Simulation summary

dissociative attachment process e + MoO2FCl → Cl⁻ + MoO2F in the gas phase / r²SCAN-D4//ωB97X-D3(BJ) (remark: not checked against measurements) / Eth (thermochemical, 0 K): 0.86 eV
dissociative electron ionisation of an isolated HCHO molecule into CH2⁺, atomic oxygen and 2 outgoing electrons / B2GP-PLYP-D3(BJ)//ωB97X-D3(BJ) (remark: not checked against measurements) / Eth (thermochemical, 0 K): 17.81 eV
the gas-phase ion-pair formation e⁻ + Rh(Me-amd)(CO)2 → Rh(CO)2⁺ + Me-amd⁻ + e⁻, Me-amd: N,N'-dimethylacetamidinato / r²SCAN-D4//ωB97X-D3(BJ) (remark: not checked against measurements; a ground state's spin is unsure) / Eth (thermochemical, 0 K): 10.25 eV
the gas-phase dissociative ionization e⁻ + RuOCl3 → RuOCl2⁺ + Cl + 2 e⁻ / CCSD(T)//ωB97X-D3(BJ) (remark: not checked against measurements; some of this molecule's thresholds have a large triples correction) / Eth (thermochemical, 0 K): 11.99 eV
the gas-phase dissociative ionization e⁻ + MoCp2Cl → MoCp2 + Cl⁺ + 2 e⁻ / PBE0-D3(BJ)//ωB97X-D3(BJ) (remark: not checked against measurements) / Eth (thermochemical, 0 K): 16.43 eV
dissociative electron attachment to gas-phase CF yielding F⁻ and C / ωB97M-V//ωB97X-D3(BJ) (remark: not checked against measurements) / Eth (thermochemical, 0 K): 2.40 eV
EI fragmentation SiF3(NH3) + e⁻ → [NH3]⁺ + SiF3 + 2e⁻ (gas phase) / B2GP-PLYP-D3(BJ)//ωB97X-D3(BJ) (remark: not checked against measurements) / Eth (thermochemical, 0 K): 10.45 eV
gas-phase dissociative ionization e⁻ + SnF4(NMe3) → SnF4 + NMe3⁺ + 2 e⁻ / r²SCAN-D4//ωB97X-D3(BJ) (remark: not checked against measurements) / Eth (thermochemical, 0 K): 8.98 eV
the gas-phase dissociative ionization e⁻ + HfOCl → HfO⁺ + Cl + 2 e⁻ / CCSD(T)//ωB97X-D3(BJ) (remark: not checked against measurements) / Eth (thermochemical, 0 K): 11.98 eV
gas-phase dissociative ionization e⁻ + Te(OMe) → Te + OCH3⁺ (rearranged) + 2 e⁻ / CCSD(T)//ωB97X-D3(BJ) (remark: not checked against measurements) / Eth (thermochemical, 0 K): 9.28 eV
the gas-phase dissociative ionization e⁻ + Rh(PF3)4 → Rh(PF3)3 + PF3⁺ + 2 e⁻ / PBE0-D3(BJ)//ωB97X-D3(BJ) (remark: not checked against measurements) / Eth (thermochemical, 0 K): 12.56 eV
process SnH2(OH)2(g) + e⁻ → SnH(OH)2(g) + H⁺(g) + 2e⁻ / CCSD(T)//ωB97X-D3(BJ) (remark: not checked against measurements) / Eth (thermochemical, 0 K): 16.73 eV
dissociative attachment process e + TiCl4(PH3) → Cl⁻ + TiCl3(PH3) in the gas phase / ωB97M-V//ωB97X-D3(BJ) (remark: not checked against measurements) / Eth (thermochemical, 0 K): -0.54 eV
the gas-phase dissociative ionization e⁻ + ScCl2(OiPr) → ScCl2⁺ + OiPr + 2 e⁻ / r²SCAN-D4//ωB97X-D3(BJ) (remark: not checked against measurements) / Eth (thermochemical, 0 K): 12.02 eV
the gas-phase ion-pair formation e⁻ + Pb(OH)4 → Pb(OH)3⁺ + OH⁻ + e⁻ / ωB97M-V//ωB97X-D3(BJ) (remark: not checked against measurements) / Eth (thermochemical, 0 K): 9.49 eV
gas-phase dissociative electron attachment e⁻ + RuMeCl → RuMe⁻ + Cl / PBE0-D3(BJ)//ωB97X-D3(BJ) (remark: not checked against measurements; a ground state's spin is unsure) / Eth (thermochemical, 0 K): 3.05 eV
the gas-phase dissociative ionization e⁻ + HNO → NO⁺ + H + 2 e⁻ / ωB97M-V//ωB97X-D3(BJ) (remark: not checked against measurements) / Eth (thermochemical, 0 K): 11.33 eV
reaction Zn(NH2)(g) + e⁻ → Zn⁺(g) + NH2(g) + 2e⁻ / PBE0-D3(BJ)//ωB97X-D3(BJ) (remark: not checked against measurements) / Eth (thermochemical, 0 K): 10.35 eV
gas-phase dissociative ionization e⁻ + BCl2(NEtMe) → BCl2⁺ + NEtMe + 2 e⁻ / B2GP-PLYP-D3(BJ)//ωB97X-D3(BJ) (remark: not checked against measurements) / Eth (thermochemical, 0 K): 12.62 eV
reaction Co(CO)(NO)(PF3)(g) + e⁻ → Co(NO)(PF3)⁻(g) + CO⁺(g) + e⁻ / B2GP-PLYP-D3(BJ)//ωB97X-D3(BJ) (remark: not checked against measurements) / Eth (thermochemical, 0 K): 14.13 eV
the gas-phase dissociative ionization e⁻ + TaCl4(dmp) → TaCl3(dmp) + Cl⁺ + 2 e⁻, dmp: 3-dimethylaminopropyl / B2GP-PLYP-D3(BJ)//ωB97X-D3(BJ) (remark: not checked against measurements) / Eth (thermochemical, 0 K): 16.82 eV
gas-phase dissociative electron attachment e⁻ + BCl2(NMe3) → BCl(NMe3) + Cl⁻ / B2GP-PLYP-D3(BJ)//ωB97X-D3(BJ) (remark: not checked against measurements) / Eth (thermochemical, 0 K): 0.91 eV
gas-phase dissociative electron attachment e⁻ + MgCl(OiPr) → MgCl⁻ + OiPr / CCSD(T)//ωB97X-D3(BJ) (remark: not checked against measurements) / Eth (thermochemical, 0 K): 2.67 eV
gas-phase dissociative ionization e⁻ + AlH2(OEt) → AlH(OEt)⁺ + H + 2 e⁻ / r²SCAN-D4//ωB97X-D3(BJ) (remark: not checked against measurements) / Eth (thermochemical, 0 K): 10.31 eV